Na$_{2}$LaTmTe$_{4}$ in P2/m by r²SCAN+rVV10 => effective mass of electrons 0.52 m0
SmCrO3 in Pnma by r²SCAN+U => effective mass of electrons 1.20 m0
Rb2Pb2Ge2O7 in P-3m1 by DFT (r2SCAN) => effective mass of electrons 0.62 m0
DySnF$_{7}$ in P2$_{1}$ by DFT (r2SCAN) => effective mass of electrons 0.79 m0
triclinic PbIn2UBr8 in #2 by r²SCAN+U => effective mass of electrons 47.00 m0
Ca$_{2}$NiNb$_{2}$O$_{8}$ in C2/c by r²SCAN+U => effective mass of electrons 5.70 m0
Cd3MnTe4 in Pmm2 by r²SCAN+rVV10 => effective mass of electrons 0.18 m0
K4Ta2O7 in C2/m by DFT (r2SCAN) => effective mass of electrons 0.59 m0
C$_{14}$H$_{15}$Cl$_{2}$NS in P-1 by r²SCAN+rVV10 => effective mass of electrons 5.10 m0
CsK(BH$_{4}$)$_{2}$ in R-3m by DFT (r2SCAN) => effective mass of electrons 0.64 m0
Cs$_{2}$AgMgF$_{6}$ in P4/mmm by DFT (r2SCAN) => effective mass of electrons 0.68 m0
CuScSnS$_{3}$ in Cmcm by DFT (r2SCAN) => effective mass of electrons 0.66 m0